First-principles data

Al₃AuLa₃Sn₂ (space group P6̄2m) was studied in r2SCAN, where its reflectivity at 450 nm equals 55 %, its reflectivity at 550 nm equals 54 %, its reflectivity at 633 nm equals 58 % and its reflectivity at 650 nm equals 57 %. Y4AlTe3 (space group Cmmm) was studied in r²SCAN+rVV10, where its reflectivity at 450 nm equals 28 %, its reflectivity at 550 nm equals 32 %, its reflectivity at 633 nm equals 34 % and its reflectivity at 650 nm equals 35 %. OSc₃Zr (space group P4/mmm) was studied in r2SCAN, where its reflectivity at 450 nm equals 48 %, its reflectivity at 550 nm equals 47 %, its reflectivity at 633 nm equals 52 % and its reflectivity at 650 nm equals 53 %. OPdSc₃ (space group Cmcm) was studied in r2SCAN, where its reflectivity at 450 nm equals 34 %, its reflectivity at 550 nm equals 49 %, its reflectivity at 633 nm equals 59 % and its reflectivity at 650 nm equals 58 %. Ge₃In₃Y₂ (space group Pmmm) was studied in r2SCAN, where its reflectivity at 450 nm equals 68 %, its reflectivity at 550 nm equals 68 %, its reflectivity at 633 nm equals 70 % and its reflectivity at 650 nm equals 70 %. Within r2SCAN, La2TcPt3Si4 (space group P-4m2) is found to have a reflectivity at 450 nm of 46 %, a reflectivity at 550 nm of 49 %, a reflectivity at 633 nm of 54 % and a reflectivity at 650 nm of 53 %. Within r2SCAN, Cu₆LaNi₆ (space group Immm) is found to have a reflectivity at 450 nm of 52 %, a reflectivity at 550 nm of 56 %, a reflectivity at 633 nm of 57 % and a reflectivity at 650 nm of 58 %. Within r2SCAN, Al₅LaPd (space group P4/mmm) is found to have a reflectivity at 450 nm of 61 %, a reflectivity at 550 nm of 56 %, a reflectivity at 633 nm of 56 % and a reflectivity at 650 nm of 56 %. Within r2SCAN, Ir₃Mg₂V (space group Cmmm) is found to have a reflectivity at 450 nm of 61 %, a reflectivity at 550 nm of 58 %, a reflectivity at 633 nm of 57 % and a reflectivity at 650 nm of 57 %. Within r2SCAN, AlGa₂Ni₃ (space group P4/mmm) is found to have a reflectivity at 450 nm of 44 %, a reflectivity at 550 nm of 41 %, a reflectivity at 633 nm of 35 % and a reflectivity at 650 nm of 36 %. Within r2SCAN, CRh₃Zn (space group Pm3̄m) is found to have a reflectivity at 450 nm of 52 %, a reflectivity at 550 nm of 59 %, a reflectivity at 633 nm of 65 % and a reflectivity at 650 nm of 63 %. Ga₃Mg₄Pt₂ (space group C2/m) was studied in r2SCAN, where its reflectivity at 450 nm equals 56 %, its reflectivity at 550 nm equals 63 %, its reflectivity at 633 nm equals 64 % and its reflectivity at 650 nm equals 64 %. Within r2SCAN, Au₄Ca₂Si₃Zn (space group P4̄m2) is found to have a reflectivity at 450 nm of 54 %, a reflectivity at 550 nm of 54 %, a reflectivity at 633 nm of 53 % and a reflectivity at 650 nm of 52 %. Within r2SCAN, MgPd₃Y₃ (space group Cmcm) is found to have a reflectivity at 450 nm of 37 %, a reflectivity at 550 nm of 60 %, a reflectivity at 633 nm of 63 % and a reflectivity at 650 nm of 64 %. Within r2SCAN, AgCa₃Pt₂ (space group P4/mmm) is found to have a reflectivity at 450 nm of 57 %, a reflectivity at 550 nm of 71 %, a reflectivity at 633 nm of 76 % and a reflectivity at 650 nm of 77 %. Ni₄Rh₄Zn (space group I4/mmm) was studied in r2SCAN, where its reflectivity at 450 nm equals 65 %, its reflectivity at 550 nm equals 68 %, its reflectivity at 633 nm equals 73 % and its reflectivity at 650 nm equals 73 %. BGa₂Mg₃Ru₃ (space group P6̄2m) was studied in r2SCAN, where its reflectivity at 450 nm equals 44 %, its reflectivity at 550 nm equals 49 %, its reflectivity at 633 nm equals 52 % and its reflectivity at 650 nm equals 53 %. Within r2SCAN, AuInScZn (space group F4̄3m) is found to have a reflectivity at 450 nm of 55 %, a reflectivity at 550 nm of 59 %, a reflectivity at 633 nm of 62 % and a reflectivity at 650 nm of 63 %. Within r²SCAN+rVV10, EuAcS2 (space group P4/mmm) is found to have a reflectivity at 450 nm of 6 %, a reflectivity at 550 nm of 14 %, a reflectivity at 633 nm of 47 % and a reflectivity at 650 nm of 52 %. CuLaPtY (space group Amm2) was studied in r2SCAN, where its reflectivity at 450 nm equals 42 %, its reflectivity at 550 nm equals 44 %, its reflectivity at 633 nm equals 50 % and its reflectivity at 650 nm equals 52 %. Within r2SCAN, AuPdSr (space group Imma) is found to have a reflectivity at 450 nm of 54 %, a reflectivity at 550 nm of 60 %, a reflectivity at 633 nm of 59 % and a reflectivity at 650 nm of 59 %. C₂InSeTi₄ (space group P6̄m2) was studied in r2SCAN, where its reflectivity at 450 nm equals 42 %, its reflectivity at 550 nm equals 49 %, its reflectivity at 633 nm equals 51 % and its reflectivity at 650 nm equals 50 %. HfInS₂ (space group P3m1) was studied in r²SCAN+rVV10, where its reflectivity at 450 nm equals 39 %, its reflectivity at 550 nm equals 21 %, its reflectivity at 633 nm equals 42 % and its reflectivity at 650 nm equals 43 %. Eu₂In (space group Pnma) was studied in r2SCAN, where its reflectivity at 450 nm equals 43 %, its reflectivity at 550 nm equals 48 %, its reflectivity at 633 nm equals 50 % and its reflectivity at 650 nm equals 51 %.